Calculated properties

At the PBEsol ΔSCF on r2SCAN+rVV10 geometries level, an O atom (bonded to Ru) of intact adsorbed RuO4 on (111)-oriented TiN with O on every N site of the next growth layer and H attached to one of every three such O atoms (coverage 1.08 per nm²) (remark: its lab check passed, but had no case like this; an idealized termination; partly dissociated, with a bond stretched by over 18%; a bond of the surface opens; a charge-transfer final state, so the main line may lie higher) shows a binding energy of the O 1s photoemission line (zero at the Fermi level, calibrated using one measured line) of 530.38 eV.

According to r2SCAN on r2SCAN+rVV10 geometries, intact adsorbed CF3COOH on bare, unpassivated (110) RuAl (coverage 1.00 per nm²) has a WF after adsorption of 4.76 eV.

According to DFT-PBEsol, the band of the bend of OH bonded to Si (the higher in wavenumber of 2 such; one mode per cell) at the reacting site after the step O-H* + SiH3(NiPr2) → O-SiH3* + HNiPr2 on α-cristobalite SiO2(101) with 4.9 single silanols per nm² (1.6 nm² cell) (remark: not checked against measurements; the product may have lower forms; less sure, as it couples to atoms that were held; rough, from few k-points) has an I_IR per cell (in-plane, x + y) of 39 km/mol.

According to optB88-vdW//rev-vdW-DF2, the surface reaction CH3CHCH2_ads → CH3CHCH_ads + H_ads on single-crystal Rh(111) (remark: the same calculation in rev-vdW-DF2 missed its lab check) has a forward activation barrier from the adsorbed reactant of 0.57 eV and a transition-state energy referenced to the vapour-phase reactant of -0.69 eV.

At the optB88-vdW//rev-vdW-DF2 level, the reaction Ir(EtCp)(cod)(g) + 39/2 H2(g) → Ir(s) + 15 CH4(g) (cod: 1,5-cyclooctadiene) (remark: this method missed its lab check, putting depositions too far uphill) shows an electronic energy of reaction of -15.37 eV, a reaction free energy at 200 °C with each gas at 1 bar of -10.66 eV, a reaction free energy at 300 °C with each gas at 1 bar of -10.25 eV and a reaction free energy at 400 °C with each gas at 1 bar of -9.77 eV.

At the r2SCAN+rVV10 level, tetragonal (P42/nmc) HfO2 co-doped with 6.25 at.% La and 6.25 at.% Ta (cation basis) (stress-free, one quasi-random Hf28La2Ta2O64 cell) (remark: this method missed its lab check; the tetragonal cell is distorted, and is tetragonal only on average) shows a total energy difference with respect to the polar Pca2_1 polymorph of 42.9 meV per formula unit.

At the optB88-vdW//rev-vdW-DF2 level, the reaction Ru(Me-amd)2* + O* → Ru(Me-amd)* + CH3NC(CH3)(O)NCH3* on Ru(0001) (Me-amd: N,N'-dimethylacetamidinate) (remark: this method puts whole depositions too far uphill) shows an energy of reaction with all species adsorbed separately of 1.33 eV.

According to RPBE, hydrogen solute at the Σ11[1-10](113) symmetrical tilt grain boundary in face-centered cubic copper (one solute atom per 0.85 nm²) (remark: only its sign in r2SCAN was checked against measurements) has a Rice-Wang change in work of separation per solute atom, solute at its most stable site on either fracture surface (negative if embrittling) of -0.57 eV.